Calculated properties

With r²SCAN, we obtain for Cu₂Pt₇ [P3̄1m] a compression modulus of 248 GPa.

With r²SCAN, we obtain for ordered Mg₀.₂Zn₀.₈ [Cmcm] an E_f of -0.02 eV per atom.

With r²SCAN, we obtain for Ir₄Y₂GeSi₃ [P4̄m2] an average Bader charge of Y of 1.83 e, an average Bader charge of Ir of -1.81 e, an average Bader charge of Ge of 0.35 e and an average Bader charge of Si of 1.08 e.

With HSE, we obtain for Be₃YAs₃ [R3̄] a computed smallest direct band-gap energy E_g,dir of 1.47 eV, a computed E_g (with SOC) of 0.62 eV and a computed minimum direct band gap with spin-orbit coupling of 1.35 eV.

Calculations on PtNiY₂ [Amm2] with r²SCAN yield an ε_1 at 633 nm of -3.1 and an imaginary part of the relative permittivity at 633 nm of 19.

Calculations on Cs2SnAs2O6 [P-3m1] with r²SCAN yield an energy separation between the two highest valence bands of 0.00 eV.

Calculations on Sn₅GeSe₆ [C2/m] with r2SCAN+rVV10 (remark: metallic, and in good metals electrons carry most of the heat) yield a Pugh's ratio B/G of 1.68, a longitudinal sound velocity v_L of 4.06 km s⁻¹, a transverse wave speed c_T of 2.34 km s⁻¹, a mean acoustic wave velocity of 2.60 km s⁻¹, a T_Debye of 261 K and a minimum phonon thermal conductivity of 0.55 W m⁻¹ K⁻¹.

With r2SCAN+U, we obtain for Na3Tl2NiO6 [C2/m] a ⟨V_Bader⟩(Na) of 8.0 Å^3, a ⟨V_Bader⟩(Tl) of 15.8 Å^3, a ⟨V_Bader⟩(Ni) of 8.1 Å^3 and a ⟨V_Bader⟩(O) of 13.9 Å^3.

Calculations on Co₁₆Nb₆Si₇ [Fm3̄m] with r²SCAN yield a computed bandgap of 0.00 eV.

Calculations on BiSn₂Ag₇Mg₂ [Cmmm] with r²SCAN yield a reflectivity (450 nm) of 62 %, a reflectivity (550 nm) of 65 %, a reflectivity (633 nm) of 67 % and a reflectivity (650 nm) of 68 %.

With r2SCAN+rVV10, we obtain for IrLa₄Te₂S [P2/m] a wavelength at the reflectance minimum of 650 nm and a reflectivity at the dip wavelength of 24 %.

With r2SCAN+rVV10, we obtain for PtKRbS₂ [Imm2] an abs(C_Q) for K of 1.87 MHz, a highest pure quadrupole resonance frequency of potassium of 1.07 MHz, a principal component of the electric field gradient at the sulfur site of -10.6 ×10²¹ V/m², an asymmetry parameter η of the S EFG tensor of 0.60, an abs(C_Q) for S of 17.8 MHz and a highest pure quadrupole resonance frequency of sulfur of 9.42 MHz.

With r²SCAN, we obtain for AlAuFe₂ [I4/mmm] a hyperbolic bandwidth of 0.00 eV and an average interband ε₂ between 800 and 2500 nm of 30.

Calculations on NbMgF₆ [C2/m] with r²SCAN yield an abs(C_Q) for Nb of 96.4 MHz and a highest pure quadrupole resonance frequency of niobium of 15.2 MHz.

With r2SCAN shifted to the HSE06 gap, we obtain for AmCeRa₂O₆ [Fm3̄m] a linear absorption coefficient (direct transitions, 589 nm) of 0.00 per μm and an ideal solar cell efficiency for a 0.5 μm thick absorber with direct absorption only of 2.1 %.

Calculations on CoNiGe2 [Pmc21] with r²SCAN yield a ⟨V_Bader⟩(Co) of 11.6 Å^3, a ⟨V_Bader⟩(Ni) of 12.0 Å^3 and a ⟨V_Bader⟩(Ge) of 14.4 Å^3.